Simulation summary

DFT (PBEsol) run on hexagonal AlCuMg (P-62m) finished: E_f = -0.13 eV per atom
HISS run on orthorhombic Zn3HgS2Se2 (Cmm2) finished: calculated energy band gap = 2.30 eV
HSE06 hybrid DFT run on monoclinic Al3BNP3 (Cm), pressure: 4 GPa finished: a = 11.58 Å, cell length b = 3.451 Å, lattice constant c = 6.085 Å, calculated density = 2.747 g/cm³, mean nearest-neighbour distance = 1.961 Å, shortest B–X distance (X in the first shell) = 1.598 Å
PET-OMAD-S (machine-learned potential) run on Rb2NaKH4 (Cmmm) finished: E_f = -0.15 eV per atom